Formula & Case & Method & Remark & Result \\
\hline
hydroxylated tetragonal SrTiO3(001), SrO-ended, with 3.3 OH that bridge two Sr and 3.3 lattice OH per nm² & band of the O-H stretch of OH bonded to two Sr (4 modes per cell), in-plane cell area of 1.2 nm² & DFT-PBEsol & not checked against measurements; the real surface's full reconstruction is left out & infrared intensity (per cell, field normal to the surface) 29 km/mol \\
otherwise H-passivated Si(001)-(2×1) surface & band of the symmetric Ge-H stretch of GeH3 bonded to Si (one mode per cell) at the reacting site after the step Ge2H6(g) → GeH3* + GeH3* (at neighbouring atoms of two dimers in one row (bare Si and bare Ge)), in-plane cell area of 2.4 nm² & DFT-PBEsol & not checked against measurements; the product may have lower forms & infrared intensity (per cell, field normal to the surface) 49 km/mol \\
hydroxylated α-Al$_{2}$O$_{3}$(0001) surface with 15.3 bridging OH groups per nm² & band of the bend of OH bonded to two Al (the highest in wavenumber of 3 such; 8 modes per cell) at the reacting site before the step O-H* + HfI4 → O-HfI3* + HI, in-plane cell area of 1.4 nm² & DFT-PBEsol & not checked against measurements; rough, from few k-points & infrared intensity (per cell, summed over both in-plane directions) 1300 km/mol \\
(0001)-oriented β-Si$_{3}$N$_{4}$ with 6.0 NH$_{2}$ and 6.0 NH surface species per nm² & band of the scissor of NH2 bonded to Hf and Si (one mode per cell) at the reacting site after the step N-H* + Hf(NMe2)4 → N-Hf(NMe2)3* + HNMe2, in-plane cell area of 1.5 nm² & DFT-PBEsol & not checked against measurements; the product may have lower forms & infrared intensity (per cell, field normal to the surface) 3.3 km/mol \\
alpha-cristobalite SiO$_{2}$ (101) surface carrying 4.9 × 10¹⁴ single silanols/cm² & band of the Si-O stretch of OH bonded to Si (mixed with the bend of OH bonded to Si; motion of the slab's own bonds; 4 modes per cell) at the reacting site before the step O-H* + RuCp2 → O-Ru(C5H5)* + CpH, in-plane cell area of 1.6 nm² & rev-vdW-DF2 & not checked against measurements & infrared intensity (per cell, field normal to the surface) 320 km/mol \\
dimerized Ge(100) slab (2×1 reconstruction, one terminal H per dimer atom) & band of the Mo-Cl stretch of Cl bonded to Mo (mixed with the skeletal bend at Mo bonded to Cl, Ge and two O; one mode per cell) at the reacting site after the step Ge-H* + MoO2Cl2 → Ge-MoO2Cl* + HCl, in-plane cell area of 1.3 nm² & DFT-PBEsol & not checked against measurements; the product may have lower forms; rough, from few k-points & infrared intensity (per cell, summed over both in-plane directions) 50 km/mol \\
clean Cu(111) & band of the rock of CH3 bonded to C (mixed with the C-C stretch of CH3 bonded to C; one mode per cell) at the reacting site after the step EtSH → SEt* + H* (EtSH dissociates at a bond to H), in-plane cell area of 0.9 nm² & DFT-PBEsol & not checked against measurements; the product may have lower forms & infrared intensity (per cell, field normal to the surface) 3.1 km/mol \\
clean Si0.25Ge0.75(001)-2×1 & band of the antisymmetric Ge-H stretch of GeH3 bonded to Si (one mode per cell) at the reacting site after the step GeH4(g) → GeH3* + H* (at the two atoms of one dimer (bare Si and bare Si)), in-plane cell area of 2.5 nm² & r²SCAN+rVV10 & not checked against measurements; this method's intensities are noisy on Si and Ge, and weak ones by twofold or more; the product may have lower forms & infrared intensity (per cell, field normal to the surface) 0.1 km/mol \\
Si0.5Ge0.5(100)-(2×1), with one H on each dimer atom & band of the Si-H stretch of SiH bonded to two Ge and Si (one mode per cell) at the reacting site after the step Si-H* + Hf(NMe2)4 → Si-Hf(NMe2)3* + HNMe2, 1.2 nm² cell & DFT-PBEsol & not checked against measurements; one random arrangement of the alloy; the product may have lower forms; rough, from few k-points & infrared intensity (per cell, summed over both in-plane directions) 37 km/mol \\
otherwise H-covered 4H-SiC(11-20) & band of the C-Si stretch of SiH3 bonded to C (mixed with the motion of the slab's own bonds; one mode per cell) at the reacting site after the step SiH4(g) → SiH3* + H* (at two bonded surface atoms (bare Si and bare C)), 1.1 nm² cell & rev-vdW-DF2 & not checked against measurements; the product may have lower forms & infrared intensity (per cell, field normal to the surface) 11 km/mol \\
clean Ru(0001) & band of the symmetric Ru-O stretch of OH bonded to three Ru (mixed with the skeletal bend at Ru bonded to O and 9 Ru; one mode per cell) at the reacting site after the step H2O → OH* + H* (H2O dissociates at a bond to H), in-plane cell area of 1.0 nm² & r²SCAN+rVV10 & not checked against measurements; the product may have lower forms & infrared intensity (per cell, field normal to the surface) 2.4 km/mol \\
bare AlN(10-10) & band of the Mo-Cl stretch of Cl bonded to Mo (mixed with the motion of the slab's own bonds; one mode per cell) at the reacting site after the step MoO2Cl2 → MoO2Cl* + Cl*, in-plane cell area of 0.9 nm² & DFT-PBEsol & not checked against measurements; the product may have lower forms; less sure, as it couples to atoms that were held; rough, from few k-points & infrared intensity (per cell, summed over both in-plane directions) 25 km/mol \\